Calculated properties

Within PBEsol ΔSCF on r²SCAN geometries, the (In$_{Ga}$–Ge$_{Ga}$) defect complex in gallium(III) nitride (GaN) (charge +1, atom: N with 1 Ge at 1.86 Å, 2 Ga at 1.97 to 1.98 Å and 1 In at 2.14 Å, 1.9 Å from the defect) (remark: such values missed their lab check) is found to have a N 1s core-level binding energy shift from the defect-free crystal of 0.74 eV.
the aqueous conversion of [Bi(C2H3O2)2(H2O)5]⁺ (distorted dodecahedral, singlet, ligand bound by 3 carboxyl O) to [Bi(C2H3O2)2(H2O)3]⁺ (capped trigonal prismatic, singlet, ligand bound by 4 carboxyl O) (balanced by liquid water; ligand, in any protonation state: acetate) was studied in r²SCAN-D4/SMD//B3LYP-D4 with no outer waters (remark: not checked against measurements), where its ΔG⦵ at 25 °C equals -12.3 kJ mol⁻¹.
Within r²SCAN, Sc$_{Ge}$ in tetragonal germanium oxide (charge -1, atom: Ge with 6 O at 1.84 to 1.93 Å, 2.9 Å from the defect) is found to have a Ge Bader charge q (ground state) of 2.59 e and a Δq$_{Bader}$(Ge) relative to the pristine bulk of 0.01 e.
the dissociation of adsorbed SiH$_{4}$ into adsorbed SiH$_{3}$ and adsorbed H on the Si-terminated (111) surface of CoSi$_{2}$ precovered with 3.4 ethylcyclopentadienyl (EtCp) per nm² (cell cross-section 1.49 nm^2) was studied in harmonic transition-state theory on RPBE//rev-vdW-DF2 (remark: the layer has a lower arrangement that the search missed; the barrier may be too high, as the path starts above the reactants' lowest state; DFT didn't follow the whole path; the reactant is unbound in this method, so this means little), where its log10 of the forward rate constant in s⁻¹ at 200 °C equals 1.2, its log10 of the forward rate constant in s⁻¹ at 300 °C equals 2.9 and its log10 of the forward rate constant in s⁻¹ at 400 °C equals 4.0.